NiPd4Pt2 [Cmmm, no. 65]; r²SCAN; local magnetic moment on Ni: 1.10 μB; local magnetic moment on Pt: 0.09 μB